First-principles data

compound	symmetry	functional	result
Na2GdF6	P321	r2SCAN	principal EFG component V$_{zz}$ at the Gd site -2.39 ×10²¹ V/m²; Gd quadrupolar asymmetry parameter η$_{Q}$ 0.00; absolute value of the nuclear quadrupole coupling constant of gadolinium 73.3 MHz; position of the highest-frequency peak in the gadolinium NQR spectrum 36.7 MHz
RbBiMnI$_{6}$	P312	r2SCAN+U+rVV10	principal EFG component V$_{zz}$ at the I site -29.3 ×10²¹ V/m²; I quadrupolar asymmetry parameter η$_{Q}$ 0.98; absolute value of the nuclear quadrupole coupling constant of iodine 487 MHz; position of the highest-frequency peak in the iodine NQR spectrum 129 MHz
VIr$_{6}$Al$_{5}$	Immm	r2SCAN	principal EFG component V$_{zz}$ at the V site -0.27 ×10²¹ V/m²; V quadrupolar asymmetry parameter η$_{Q}$ 0.40; absolute value of the nuclear quadrupole coupling constant of vanadium 0.335 MHz; position of the highest-frequency peak in the vanadium NQR spectrum 0.071 MHz
ScZr$_{2}$InC	P4/mmm	r2SCAN	principal EFG component V$_{zz}$ at the Sc site -9.50 ×10²¹ V/m²; Sc quadrupolar asymmetry parameter η$_{Q}$ 0.00; absolute value of the nuclear quadrupole coupling constant of scandium 50.5 MHz; position of the highest-frequency peak in the scandium NQR spectrum 10.8 MHz; principal EFG component V$_{zz}$ at the Zr site -24.4 ×10²¹ V/m²; Zr quadrupolar asymmetry parameter η$_{Q}$ 0.20
C$_{8}$H$_{20}$Cl$_{2}$CoN$_{4}$O$_{4}$	P$\bar{1}$	r2SCAN+rVV10	principal EFG component V$_{zz}$ at the Co site 11.4 ×10²¹ V/m²; Co quadrupolar asymmetry parameter η$_{Q}$ 0.08; absolute value of the nuclear quadrupole coupling constant of cobalt 116 MHz; position of the highest-frequency peak in the cobalt NQR spectrum 24.8 MHz; principal EFG component V$_{zz}$ at the Cl site 4.92 ×10²¹ V/m²; Cl quadrupolar asymmetry parameter η$_{Q}$ 0.36
KTaCl$_{2}$F$_{4}$	P4$_{2}$/mcm	r2SCAN	principal EFG component V$_{zz}$ at the K site -1.23 ×10²¹ V/m²; K quadrupolar asymmetry parameter η$_{Q}$ 0.00; absolute value of the nuclear quadrupole coupling constant of potassium 1.80 MHz; position of the highest-frequency peak in the potassium NQR spectrum 0.899 MHz; principal EFG component V$_{zz}$ at the Ta site 39.1 ×10²¹ V/m²; Ta quadrupolar asymmetry parameter η$_{Q}$ 0.07
Pd$_{7}$SnTe$_{2}$	I4/mmm	r2SCAN	principal EFG component V$_{zz}$ at the Sn site -3.20 ×10²¹ V/m²; Sn quadrupolar asymmetry parameter η$_{Q}$ 0.00; principal EFG component V$_{zz}$ at the Te site 4.49 ×10²¹ V/m²; Te quadrupolar asymmetry parameter η$_{Q}$ 0.00
ScFe$_{2}$NiC	P4/mmm	r2SCAN	principal EFG component V$_{zz}$ at the Sc site -1.77 ×10²¹ V/m²; Sc quadrupolar asymmetry parameter η$_{Q}$ 0.00; absolute value of the nuclear quadrupole coupling constant of scandium 9.40 MHz; position of the highest-frequency peak in the scandium NQR spectrum 2.01 MHz; principal EFG component V$_{zz}$ at the Fe site -4.79 ×10²¹ V/m²; Fe quadrupolar asymmetry parameter η$_{Q}$ 0.34
Cs(O$_{2}$)$_{4}$	C2/m	r2SCAN	principal EFG component V$_{zz}$ at the Cs site 3.35 ×10²¹ V/m²; Cs quadrupolar asymmetry parameter η$_{Q}$ 0.33; absolute value of the nuclear quadrupole coupling constant of cesium 0.278 MHz; position of the highest-frequency peak in the cesium NQR spectrum 0.059 MHz
Ta$_{4}$Ga$_{2}$C	Pbam	r2SCAN	principal EFG component V$_{zz}$ at the Ga site -9.28 ×10²¹ V/m²; Ga quadrupolar asymmetry parameter η$_{Q}$ 0.61; absolute value of the nuclear quadrupole coupling constant of gallium 38.4 MHz; position of the highest-frequency peak in the gallium NQR spectrum 20.4 MHz; principal EFG component V$_{zz}$ at the C site -0.45 ×10²¹ V/m²; C quadrupolar asymmetry parameter η$_{Q}$ 0.42
Ag$_{2}$Sc$_{2}$ZrS$_{6}$	P$\bar{3}$1m	r2SCAN	principal EFG component V$_{zz}$ at the Ag site -0.45 ×10²¹ V/m²; Ag quadrupolar asymmetry parameter η$_{Q}$ 0.00; principal EFG component V$_{zz}$ at the Sc site -0.079 ×10²¹ V/m²; Sc quadrupolar asymmetry parameter η$_{Q}$ 0.00; absolute value of the nuclear quadrupole coupling constant of scandium 0.420 MHz; position of the highest-frequency peak in the scandium NQR spectrum 0.090 MHz
La3Rh4Sn2	C2/m	r2SCAN	principal EFG component V$_{zz}$ at the Sn site 12.5 ×10²¹ V/m²; Sn quadrupolar asymmetry parameter η$_{Q}$ 0.22
PaCuGeO	P4/nmm	r2SCAN	principal EFG component V$_{zz}$ at the Cu site 0.28 ×10²¹ V/m²; Cu quadrupolar asymmetry parameter η$_{Q}$ 0.00; absolute value of the nuclear quadrupole coupling constant of copper 1.48 MHz; position of the highest-frequency peak in the copper NQR spectrum 0.742 MHz; principal EFG component V$_{zz}$ at the Ge site 3.03 ×10²¹ V/m²; Ge quadrupolar asymmetry parameter η$_{Q}$ 0.00
KHgUBr$_{6}$	P$\bar{3}$1c	r2SCAN+U	principal EFG component V$_{zz}$ at the K site 0.74 ×10²¹ V/m²; K quadrupolar asymmetry parameter η$_{Q}$ 0.00; absolute value of the nuclear quadrupole coupling constant of potassium 1.07 MHz; position of the highest-frequency peak in the potassium NQR spectrum 0.536 MHz; principal EFG component V$_{zz}$ at the Br site 12.4 ×10²¹ V/m²; Br quadrupolar asymmetry parameter η$_{Q}$ 0.32
NdGeBO$_{5}$	P2$_{1}$/c	r2SCAN	principal EFG component V$_{zz}$ at the Ge site -6.96 ×10²¹ V/m²; Ge quadrupolar asymmetry parameter η$_{Q}$ 0.53; absolute value of the nuclear quadrupole coupling constant of germanium 33.0 MHz; position of the highest-frequency peak in the germanium NQR spectrum 5.37 MHz; principal EFG component V$_{zz}$ at the B site -1.17 ×10²¹ V/m²; B quadrupolar asymmetry parameter η$_{Q}$ 0.67
Na$_{4}$Cr$_{3}$NpS$_{8}$	R$\bar{3}$m	r2SCAN	principal EFG component V$_{zz}$ at the Cr site -1.16 ×10²¹ V/m²; Cr quadrupolar asymmetry parameter η$_{Q}$ 0.63; absolute value of the nuclear quadrupole coupling constant of chromium 4.22 MHz; position of the highest-frequency peak in the chromium NQR spectrum 2.25 MHz
Ca$_{2}$SiS$_{4}$	Fddd	r2SCAN	principal EFG component V$_{zz}$ at the S site 10.5 ×10²¹ V/m²; S quadrupolar asymmetry parameter η$_{Q}$ 0.32; absolute value of the nuclear quadrupole coupling constant of sulfur 17.6 MHz; position of the highest-frequency peak in the sulfur NQR spectrum 8.96 MHz
Y$_{8}$CAs$_{3}$S$_{3}$	R$\bar{3}$m	r2SCAN	principal EFG component V$_{zz}$ at the C site -0.21 ×10²¹ V/m²; C quadrupolar asymmetry parameter η$_{Q}$ 0.00; principal EFG component V$_{zz}$ at the As site -2.29 ×10²¹ V/m²; As quadrupolar asymmetry parameter η$_{Q}$ 0.24; absolute value of the nuclear quadrupole coupling constant of arsenic 17.2 MHz; position of the highest-frequency peak in the arsenic NQR spectrum 8.69 MHz
RbTl2GeS3	C2/m	r2SCAN+rVV10	principal EFG component V$_{zz}$ at the Rb site -3.42 ×10²¹ V/m²; Rb quadrupolar asymmetry parameter η$_{Q}$ 0.41; absolute value of the nuclear quadrupole coupling constant of rubidium 11.1 MHz; position of the highest-frequency peak in the rubidium NQR spectrum 5.68 MHz; principal EFG component V$_{zz}$ at the Ge site -4.97 ×10²¹ V/m²; Ge quadrupolar asymmetry parameter η$_{Q}$ 0.56
Ta$_{3}$AsTe$_{3}$	P6$_{3}$/m	r2SCAN	principal EFG component V$_{zz}$ at the Ta site -5.38 ×10²¹ V/m²; Ta quadrupolar asymmetry parameter η$_{Q}$ 0.48; absolute value of the nuclear quadrupole coupling constant of tantalum 413 MHz; position of the highest-frequency peak in the tantalum NQR spectrum 86.3 MHz; principal EFG component V$_{zz}$ at the As site 0.56 ×10²¹ V/m²; As quadrupolar asymmetry parameter η$_{Q}$ 0.00
CrPdAu$_{6}$	P4/mmm	r2SCAN	principal EFG component V$_{zz}$ at the Cr site 0.01 ×10²¹ V/m²; principal EFG component V$_{zz}$ at the Pd site 0.83 ×10²¹ V/m²; Pd quadrupolar asymmetry parameter η$_{Q}$ 0.00; absolute value of the nuclear quadrupole coupling constant of palladium 13.3 MHz; position of the highest-frequency peak in the palladium NQR spectrum 4.00 MHz
Nb$_{4}$SiC$_{2}$As	P$\bar{6}$m2	r2SCAN	principal EFG component V$_{zz}$ at the Si site -4.26 ×10²¹ V/m²; Si quadrupolar asymmetry parameter η$_{Q}$ 0.00; principal EFG component V$_{zz}$ at the C site 0.15 ×10²¹ V/m²; C quadrupolar asymmetry parameter η$_{Q}$ 0.00; principal EFG component V$_{zz}$ at the As site -4.27 ×10²¹ V/m²; As quadrupolar asymmetry parameter η$_{Q}$ 0.00
UTiF$_{6}$	Immm	r2SCAN+U	principal EFG component V$_{zz}$ at the Ti site 8.87 ×10²¹ V/m²; Ti quadrupolar asymmetry parameter η$_{Q}$ 0.14; absolute value of the nuclear quadrupole coupling constant of titanium 53.0 MHz; position of the highest-frequency peak in the titanium NQR spectrum 11.3 MHz
Bi$_{2}$(SO$_{4}$)$_{3}$	R$\bar{3}$	r2SCAN	principal EFG component V$_{zz}$ at the S site 0.80 ×10²¹ V/m²; S quadrupolar asymmetry parameter η$_{Q}$ 0.97; absolute value of the nuclear quadrupole coupling constant of sulfur 1.35 MHz; position of the highest-frequency peak in the sulfur NQR spectrum 0.773 MHz
C$_{22}$H$_{17}$N	C2	r2SCAN+rVV10	principal EFG component V$_{zz}$ at the N site -6.58 ×10²¹ V/m²; N quadrupolar asymmetry parameter η$_{Q}$ 0.07; absolute value of the nuclear quadrupole coupling constant of nitrogen 3.25 MHz; position of the highest-frequency peak in the nitrogen NQR spectrum 2.50 MHz
ordered Zr$_{2}$Sn$_{0.5}$Ge$_{0.5}$	P4/mcc	r2SCAN	principal EFG component V$_{zz}$ at the Ge site 13.7 ×10²¹ V/m²; Ge quadrupolar asymmetry parameter η$_{Q}$ 0.00; absolute value of the nuclear quadrupole coupling constant of germanium 65.0 MHz; position of the highest-frequency peak in the germanium NQR spectrum 10.8 MHz
CaAl$_{2}$Se$_{2}$S$_{2}$	Cccm	r2SCAN	principal EFG component V$_{zz}$ at the Ca site 1.16 ×10²¹ V/m²; Ca quadrupolar asymmetry parameter η$_{Q}$ 0.41; absolute value of the nuclear quadrupole coupling constant of calcium 1.15 MHz; position of the highest-frequency peak in the calcium NQR spectrum 0.242 MHz; principal EFG component V$_{zz}$ at the Al site -1.26 ×10²¹ V/m²; Al quadrupolar asymmetry parameter η$_{Q}$ 0.26
CsLaZn$_{2}$Br$_{8}$	R$\bar{3}$	r2SCAN+rVV10	principal EFG component V$_{zz}$ at the Cs site 2.42 ×10²¹ V/m²; Cs quadrupolar asymmetry parameter η$_{Q}$ 0.00; absolute value of the nuclear quadrupole coupling constant of cesium 0.201 MHz; position of the highest-frequency peak in the cesium NQR spectrum 0.043 MHz; principal EFG component V$_{zz}$ at the La site -1.46 ×10²¹ V/m²; La quadrupolar asymmetry parameter η$_{Q}$ 0.00
Ca$_{6}$Bi$_{3}$O	Cmc2$_{1}$	r2SCAN+rVV10	principal EFG component V$_{zz}$ at the O site -0.66 ×10²¹ V/m²; O quadrupolar asymmetry parameter η$_{Q}$ 0.44; absolute value of the nuclear quadrupole coupling constant of oxygen 0.406 MHz; position of the highest-frequency peak in the oxygen NQR spectrum 0.118 MHz
CHKN$_{4}$O	P2$_{1}$/c	r2SCAN+rVV10	principal EFG component V$_{zz}$ at the K site -1.62 ×10²¹ V/m²; K quadrupolar asymmetry parameter η$_{Q}$ 0.40; absolute value of the nuclear quadrupole coupling constant of potassium 2.36 MHz; position of the highest-frequency peak in the potassium NQR spectrum 1.21 MHz; principal EFG component V$_{zz}$ at the C site 1.65 ×10²¹ V/m²; C quadrupolar asymmetry parameter η$_{Q}$ 0.97
FeInNpO$_{6}$	P4$_{2}$nm	r2SCAN+U	principal EFG component V$_{zz}$ at the Fe site -1.63 ×10²¹ V/m²; Fe quadrupolar asymmetry parameter η$_{Q}$ 0.85; principal EFG component V$_{zz}$ at the In site 4.53 ×10²¹ V/m²; In quadrupolar asymmetry parameter η$_{Q}$ 0.42; absolute value of the nuclear quadrupole coupling constant of indium 84.6 MHz; position of the highest-frequency peak in the indium NQR spectrum 13.9 MHz
PuSI	Pmmn	r2SCAN+rVV10	principal EFG component V$_{zz}$ at the S site -0.46 ×10²¹ V/m²; S quadrupolar asymmetry parameter η$_{Q}$ 0.56; absolute value of the nuclear quadrupole coupling constant of sulfur 0.764 MHz; position of the highest-frequency peak in the sulfur NQR spectrum 0.402 MHz; principal EFG component V$_{zz}$ at the I site -8.96 ×10²¹ V/m²; I quadrupolar asymmetry parameter η$_{Q}$ 0.22